{"compound": "amorphous MoO₃ with 4.1 OH/nm² (model of the native oxide on Mo)", "system": "MoO2Cl2 adsorbed on a full inhibitor layer of (dimethylamino)trimethylsilane (bound by SiMe3(NMe2) + H* → SiC3H9* + C2H7N; 2.7 per nm²), less one molecule per cell,, 1.46 nm² surface unit cell", "method": "rev-vdW-DF2//r²SCAN+rVV10", "remark": "not checked against measurements; one patch of a glass that a learned potential made", "molecular adsorption energy (negative if bound) [eV]": -0.75}
{"compound": "bare TiN(100) slab", "system": "tricarbonyl(trimethylenemethane)ruthenium adsorbed on a full inhibitor layer of 3-hexyne (bound by hexyne → C6H9* + ½ H2; 2.8 per nm²), less one molecule per cell,, 1.78 nm² surface unit cell", "method": "r²SCAN+rVV10", "remark": "not checked against measurements; its electronic state is in doubt", "molecular adsorption energy (negative if bound) [eV]": -0.86}
{"compound": "clean Ru(0001) surface", "system": "(cyclopentadienyl)tris(dimethylamido)hafnium adsorbed on a full inhibitor layer of aniline (bound by aniline → C6H6N* + ½ H2; 1.9 per nm²), 1.57 nm² surface unit cell", "method": "rev-vdW-DF2//r²SCAN+rVV10", "remark": "not checked against measurements", "molecular adsorption energy (negative if bound) [eV]": -0.94}
{"compound": "amorphous SiO2 with 4.1 OH per nm²", "system": "HfCl4 adsorbed on a full inhibitor layer of trimethoxy(propyl)silane (bound by Si(nPr)(OMe)3 + H* → SiC5H13O2* + CH4O; 2.8 per nm²), less one molecule per cell,, 1.45 nm² cell", "method": "optB88-vdW//r²SCAN+rVV10", "remark": "not checked against measurements; one patch of a glass that a learned potential made; the slab has a lower form", "molecular adsorption energy (negative if bound) [eV]": -1.33}
{"compound": "clean Mo(110) surface", "system": "Mo(CO)6 adsorbed on a full inhibitor layer of 2,2,6,6-tetramethyl-3,5-heptanedione (enol) (bound by Hthd → C11H19O2* + ½ H2; 1.3 per nm²), 1.54 nm² surface unit cell", "method": "r²SCAN+rVV10", "remark": "not checked against measurements; it binds more strongly between the inhibitors", "molecular adsorption energy (negative if bound) [eV]": -0.53}
{"compound": "4H-SiC(0001), with one OH on each top Si atom", "system": "(dimethylamino)trimethylsilane adsorbed, 0.98 nm² cell", "method": "HSE06-D3(BJ)//r²SCAN+rVV10", "remark": "not checked against measurements; on the hexagonally stacked one of this polytype's two terraces", "molecular adsorption energy (negative if bound) [eV]": -0.63}
{"compound": "clean W(110) surface", "system": "MoCl5 adsorbed on a full inhibitor layer of ethanethiol (bound by EtSH → C2H5S* + ½ H2; 6.1 per nm²), less one molecule per cell,, 1.48 nm² surface unit cell", "method": "r²SCAN+rVV10", "remark": "not checked against measurements; the inhibitors move aside, over an unknown barrier", "molecular adsorption energy (negative if bound) [eV]": -4.37}
{"compound": "amorphous HfO₂ with 6.7 OH/nm²", "system": "ZrCl4 adsorbed, 1.19 nm² surface unit cell", "method": "ωB97M-V//r²SCAN+rVV10", "remark": "not checked against measurements; includes a surface proton's move; one patch of a glass that a learned potential made", "molecular adsorption energy (negative if bound) [eV]": -2.85}
{"compound": "non-crystalline Si₃N₄ with 4.3 surface NH₂ and 4.3 surface NH per square nanometer", "system": "Mo(CO)6 adsorbed on a full inhibitor layer of acetic acid (bound by AcOH + NH2* → C2H3O2* + NH3; 4.3 per nm²), less one molecule per cell,, 1.16 nm² surface unit cell", "method": "optB88-vdW//r²SCAN+rVV10", "remark": "not checked against measurements; one patch of a glass that a learned potential made; the slab has a lower form", "molecular adsorption energy (negative if bound) [eV]": -0.77}
{"compound": "clean Co(0001) surface", "system": "tricarbonyl(trimethylenemethane)ruthenium adsorbed on a full inhibitor layer of (dimethylamino)trimethylsilane (bound by SiMe3(NMe2) → SiC5H14N* + ½ H2; 2.0 per nm²), less one molecule per cell,, 1.47 nm² surface unit cell", "method": "rev-vdW-DF2//r²SCAN+rVV10", "remark": "not checked against measurements", "molecular adsorption energy (negative if bound) [eV]": -2.84}
{"compound": "clean Cu(111) surface", "system": "NH3 adsorbed on a full inhibitor layer of acetylacetone (enol) (bound by Hacac → C5H7O2* + ½ H2; 2.7 per nm²), 1.48 nm² surface unit cell", "method": "optB88-vdW//r²SCAN+rVV10", "remark": "r2SCAN+rVV10 missed its lab check on layers' densities and losses; includes a rearrangement of the surface", "molecular adsorption energy (negative if bound) [eV]": -0.60}
{"compound": "amorphous TiO2 with 4.1 OH per nm²", "system": "tetrakis(dimethylamido)hafnium adsorbed on a full inhibitor layer of aniline (bound by aniline + OH* → C6H6N* + H2O; 2.7 per nm²), 1.46 nm² cell", "method": "optB88-vdW//r²SCAN+rVV10", "remark": "not checked against measurements; one patch of a glass that a learned potential made", "molecular adsorption energy (negative if bound) [eV]": -2.49}